First-principles data

At the PBEsol, with no atom moved level, LiFePO4 (Pnma) (element: Li) shows a mean voltage for removing all the Li, by plain PBEsol of 2.68 V.